Simulation summary

Task: estimate the AM05 result for HfW2MoN4 (P3m1).
Answer: density of states within about 0.2 eV of the Fermi level 0.352 states/eV per atom

Q: What does PBEsol give for intermetallic Au5Ga (R32) (+1% biaxial strain in the (11-20) plane)?
A: The density of states within about 0.2 eV of the Fermi level is 0.330 states/eV per atom and the mean in-plane stress, positive in tension is 0.845 GPa.